DFT results

Calculations on monoclinic LiSr2AlC4N8 in C2/c, no. 15 with r2SCAN yield a ⟨q_Bader⟩(Li) of 0.91 e, a ⟨q_Bader⟩(Sr) of 1.64 e, a ⟨q_Bader⟩(Al) of 2.52 e, a ⟨q_Bader⟩(C) of 1.78 e and a ⟨q_Bader⟩(N) of -1.73 e.
With r2SCAN, we obtain for Ti4Ga5Sn in P4/m a shortest Ti–Ga bond length of 2.62 Å, a smallest gallium–gallium separation d_min of 2.66 Å and a shortest Ga–Sn bond length of 2.83 Å.
With r2SCAN, we obtain for Hf4PtAl in I422 a real part of the dielectric function at 633 nm of -8.7 and an ε_2 at 633 nm of 18.
With HSE06, we obtain for orthorhombic P3N3Br3F3 in Cmc21, no. 36 a calculated smallest valence-to-conduction band separation at the same k-point of 5.99 eV and a calculated E_g^SOC of 5.90 eV.